We ran HSE06 with r2SCAN's spin-orbit shift on a molybdenum diselenide/hafnium disulfide van der Waals heterostructure and found that its calculated Eg(bottom layer) is 2.01 eV and its calculated Eg(top layer) is 1.79 eV.
We ran r2SCAN+rVV10 with HSE06 band edges on P63/mmc Ti2AlC(0001) on P63/mmc BN(0001) (remark: this method failed a lab check: a barrier's change between two metals on one substrate) and found that its electron barrier height is 1.87 eV and its hole barrier height is 3.65 eV.
We ran r2SCAN+rVV10 with HSE06 band edges on hexagonal molybdenum phosphide (10-11)/rhombohedral alumina (0001) (remark: this method failed a lab check: a barrier's change between two metals on one substrate) and found that its electron barrier height is 4.67 eV and its hole barrier height is 3.53 eV.
We ran r2SCAN+rVV10 with HSE06 band edges on the hexagonal molybdenum ditelluride (0001)/titanium dioxide (100) (P42/mnm) interface, fit 2 and found that its valence band offset (film relative to the substrate) is 2.76 eV and its conduction band offset (film relative to the substrate) is 0.595 eV.